First-principles data

Formula; Case; Functional; Remark; Result
gaseous SiHBr2I⁻; doublet, anion of: dibromoiodosilane; ωB97X-D3(BJ); -; "Si–H distance 1.487 angstrom; distance from the Si centre to the nearest ligand Br atom 2.285 angstrom; center-to-ligand d_max(Si–Br) 2.404 angstrom; Si–I distance 2.692 angstrom; Br-Si-Br bond angle 101 °; Br-Si-H bond angle (min.) 96 °"
gas-phase oxidative addition Ru(CH3)Cp(CO) + SiH2Cl2 → RuH(SiHCl2)(CH3)Cp(CO); -; ωB97X-D3(BJ); the bond is only partly broken in the product; "product Si-H distance for the bond that was broken 1.91 angstrom; MBO of the broken Si–H bond in the product 0.28; length of the newly formed Ru–Si bond in the product 2.31 angstrom; Ru-Si Mayer BO (bond formed, product) 0.86; length of the newly formed Ru–H bond in the product 1.60 angstrom; Ru-H Mayer BO (bond formed, product) 0.62"
first intermediate in the aqueous cleavage of the Si-H bond of Si(BH3⁻)(SiH3)(OH)-H (a cluster model of silicon with boron) by OH⁻; "3 further explicit waters, etchant at 1 mol/L, associative path; at this point: adduct"; B3LYP-D4/C-PCM; continuum solvation is poor at so high a charge; Si–H distance to the leaving group 1.499 angstrom
gaseous (SiH3)2O; name: disiloxane; ωB97X-D3(BJ); -; "distance from central Si to ligand H 1.483 angstrom; distance from central Si to ligand O 1.638 angstrom; smallest H-Si-H angle (at the central atom) 109 degrees; largest H-Si-H angle (at the central atom) 110 degrees; smallest H-Si-O angle (at the central atom) 108 degrees; largest H-Si-O angle (at the central atom) 110 degrees"
the first transition state in the aqueous cleavage of the Si-H bond of Si(OSiH3)(SiH3)(OH)-H (a cluster model of silicon with oxygen) by F⁻; "3 further explicit waters, etchant at 1 mol/L, associative path; at this point: Si-F forms"; B3LYP-D4/C-PCM; -; "Si–H distance to the leaving group 1.478 angstrom; magnitude of the imaginary wavenumber 67 cm⁻¹; d(Si–F) of the forming bond 2.267 angstrom; entering group–reaction centre–leaving group angle 78 °"
transition state of the gas-phase reaction RuO4 + SiH(OSiH3)3 → RuH(O)3(OSi(OSiH3)3); "singlet path; second reactant: a molecular model of a hydride; surface modeled: silica"; ωB97X-D3(BJ); -; "breaking silicon–hydrogen bond distance 1.62 angstrom; Mayer bond order of the breaking Si–H bond 0.46; bond-forming Ru···H distance 1.86 angstrom; MBO of the forming Ru–H bond 0.42; bond-forming Si···O distance 1.88 angstrom; MBO of the forming Si–O bond 0.63"
activated complex in the gas-phase abstraction reaction of SiH(CH₃)₃ with atomic oxygen that yields Si(CH₃)₃ and OH; triplet path; ωB97X-D3(BJ); -; "breaking silicon–hydrogen bond distance 1.58 angstrom; Mayer bond order of the breaking Si–H bond 0.70; bond-forming O···H distance 1.47 angstrom; MBO of the forming O–H bond 0.28"
intermediate in the aqueous oxidation of the Si-H bond of Si(SiH3)2(OH)-H (a cluster model of silicon) by H2O2; "3 further explicit waters, etchant at 1 mol/L, multistep oxidation; at this point: adduct"; B3LYP-D4/C-PCM; -; Si–H distance to the leaving group 1.481 angstrom
second intermediate in the aqueous cleavage of the Si-H bond of Si(SiH3)(NH2)(OH)-H (a cluster model of silicon with nitrogen) by HF2⁻; "3 further explicit waters, etchant at 1 mol/L, associative path; at this point: adduct"; B3LYP-D4/C-PCM; -; "Si–H distance to the leaving group 1.520 angstrom; Si–F bond distance (new bond) 1.751 angstrom; angle between the newly formed bond and the leaving-group bond 171 °"
gaseous SiH(OH)2; name: hydridodihydroxosilicon; ωB97X-D3(BJ); -; "distance from central Si to ligand H 1.495 angstrom; distance from the Si centre to the nearest ligand O atom 1.645 angstrom; center-to-ligand d_max(Si–O) 1.657 angstrom; H-Si-O bond angle (min.) 104 °; largest ∠H–Si–O 112 °; O-Si-O bond angle 107 °"
gaseous SiHI; name: iodosilylene; ωB97X-D3(BJ); -; "Si–H distance 1.518 angstrom; Si–I distance 2.438 angstrom; H–Si–I angle 93 °"
third transition state in the aqueous cleavage of the Si-H bond of Si(SiH3)3-H (a cluster model of silicon) by OH⁻ with N(CH3)4⁺; "3 further explicit waters, etchant at 1 mol/L, its parts already together, associative path; at this point: 2 H transfers"; B3LYP-D4/C-PCM; -; "Si–H distance to the leaving group 3.721 angstrom; magnitude of the imaginary wavenumber 1390 cm⁻¹"